Simulation summary

monoclinic NbTaScYO<sub>8</sub> [P2, No. 3] by MACE-MPA-0 (machine-learned potential) → Debye temperature Θ<sub>D</sub> from the average sound velocity 405.4 K